DFT results

[r²SCAN] Ga2AlSb3 [P3m1] (remark: without LO-TO splitting): top optical phonon = 329 cm-1
[LDA] Al₇As₂Sb₅ [R3m], uniaxial strain ∥ [11-20]: +1%: calculated band gap = 0.30 eV